Calculated properties

Task: estimate the EAM (force field) result for a (100)-oriented surface of AgCu₉ in C2/m, No. 12 (8.1 Å film).
Answer: surface energy γ 1.51 J/m²

Task: estimate the r2SCAN+D3(BJ)-ATM result for SrCa₄O₅ in C2/m, No. 12.
Answer: calculated direct band gap 4.349 eV

Q: What does r2SCAN give for a (100)-oriented surface of Ti₃PdAl₂ in Cmmm, No. 65 (9.5 Å film)?
A: The electronic density of states near the Fermi level (within about 0.2 eV) is 1.190 states/eV per atom.

Q: What does HSE06 give for a (101̄0)-oriented surface of Nb₄V₂Mo₃ in P3̄m1, No. 164 (3.9 Å film)?
A: The vacuum work function is 4.09 eV.